First-principles data

indium gallium aluminum nitride (In$_{2}$GaAl$_{3}$N$_{6}$) [Pm] by HSE06 → theoretical widest gap near the Fermi level 2.542 eV, theoretical gap between filled and empty levels 2.542 eV
barium strontium rhodium germanide (BaSrRhGe) [R3m], (11-20)-oriented surface, 6.5 Å thick by HSEsol+SOC → density of states within about 0.2 eV of the Fermi level 0.602 states/eV per atom
barium lanthanum sulfide (BaLa$_{2}$S$_{4}$) [I-42d], strontium atom occupying a barium lattice site (SrBa), on 1 of 4 sublattice sites by HSE06 → theoretical widest gap near the Fermi level 3.058 eV, theoretical gap between filled and empty levels 3.058 eV
Ir-Ni compound IrNi$_{2}$ [I4/mmm] by PBEsol → density of states within about 0.4 eV of the Fermi level 1.686 states/eV per atom, shear modulus (Hill average) 126.3 GPa, Young's modulus (Hill average) 328.4 GPa, elastic constant C11 457.2 GPa, elastic constant C12 177.3 GPa, elastic constant C13 225.4 GPa
Ag7Al3 [Pm], Au substituting for Ag (site 3 of 7), 1 in 28 by r²SCAN (remark: doubtful) → density of states within about 0.4 eV of the Fermi level 0.237 states/eV per atom
scandium silver tin selenide (ScAgSn$_{2}$Se$_{4}$) [P2/m], gold atom occupying a silver lattice site (AuAg), on 1 of 4 sublattice sites by r²SCAN (remark: doubtful: the cells may differ in a second way, such as a distortion that only some of them made, so their differences needn't come from the stated change) → lattice constant a 7.278 Å, lattice constant b 4.057 Å, lattice constant c 7.321 Å, mean distance from the doped site to its 6 nearest neighbours 2.921 Å, change in volume per atom 2.510 %
magnesium zinc tungsten oxide (MgZn$_{2}$WO$_{6}$) [R3], aluminum atom occupying a zinc lattice site (AlZn) (3-fold site), on 1 of 8 sublattice sites by PBEsol → net spin moment of the cell 0.991 μB, largest spin moment on one atom 0.142 μB
Mg-Pd compound Mg$_{2}$Pd [I4/mcm], (1 0 1)-oriented surface, 6.3 Å thick by PBEsol → work function 3.87 eV